Simulation summary

[r²SCAN] wurtzite indium nitride: bulk modulus = 140 GPa; vs observed: bulk modulus 144 GPa (wurtzite, X-ray diffraction)
[r²SCAN] LaPt3Si (I4mm): bulk modulus = 163 GPa